1. GaP with 20% InP, doped with 10^17 cm⁻³ Mg, grown at 850 °C with anion share 0.5 and 10^−1 bar of hydrogen, annealed at 550 °C: VASP (PBEsol with hybrid band edges) log10 of the holes per cm³ 16.98, acceptor level 0.0380 eV, log10 of the compensating charge per cm³ 13.63, supersaturation -0.419 eV
2. Be$_2$(PO$_4$)I (space group #148): DFT-r2SCAN density 3.17 g/cm³, energy above competing phases 131 meV/atom, cohesive energy 5.17 eV/atom
3. KHCO$_2$ (potassium methanoate) (space group #63): DFT-r2SCAN magnetic moment 0.00 μB per atom
4. Mg$_2$HfCo$_4$Si$_4$ (space group #139): DFT-PBEsol volume 13.7 Å³ per atom
5. Nb$_4$BeAs(110) surface (space group #124): DFT-r2SCAN work function 3.73 eV
6. ThNiC$_2$ (space group #38): DFT-r2SCAN density 9.75 g/cm³, energy above competing phases 27 meV/atom, cohesive energy 6.77 eV/atom, states at Fermi level 0.34 per eV per atom
7. GaN: the GaN(10−10) surface with 1 Mg and 1 O added, structure 7d8cf4: our DFT code (PBEsol) energy from the start -0.15 eV
8. β-strontium dibromide: r2SCAN+rVV10 density 4.14 g/cm³, energy above competing phases 19 meV/atom, cohesive energy 4.04 eV/atom; vs measured: SrBr2 (P4/n): density 4216 kg/m³ (297 K), cohesive energy 263.6 kcal/mol
9. TaTc(111) surface (space group #221): r2SCAN+rVV10 surface energy 3.94 J/m²
10. β-bismuth orthoarsenate: DFT-HSE06 calculated least direct gap 4.53 eV
11. LaCoO$_3$ (lanthanum cobaltate) (space group #167), element: O, temperature: 1200, vacancies: 2: PET-MAD corrected by r2SCAN, by classical dynamics (remark: an upper limit) log10 of O's tracer diffusion coefficient (or its upper limit) at 1200 K with 2% of its sites empty, in dynamics under a potential corrected by DFT -8.44 cm²/s, log10 of O's ionic conductivity (or its upper limit) at 1200 K with 2% of its sites empty, in dynamics under a potential corrected by DFT -2.93 S/cm
12. ThCoP (space group #62): DFT-r2SCAN formation energy -0.95 eV per atom
13. CsNaTe (space group #129): r2SCAN+rVV10 magnetic moment 0.00 μB per atom
14. Ba$_3$AlN$_3$ (space group #176): DFT-HSE06 calculated least direct gap 1.22 eV
15. LaNiGa$_2$ (space group #63): DFT-PBEsol formation energy -0.64 eV per atom
16. BaCoN (space group P4/mmm): r2SCAN+rVV10 volume 19.5 Å³ per atom